## vacancy-compensated Nd-doped Pca2₁ ZrO2, Nd on 6.25% of cation sites and vacancies on 1.56% of O sites, (111) film at 0% biaxial strain, one quasi-random Zr30Nd2O63 cell, lowest unconstrained path found for polarization reversal in 32 formula units
r2SCAN+rVV10 results
remark: not checked against measurements
transition-state energy for polarization switching, relative to the initial polar state: 27.5 meV per formula unit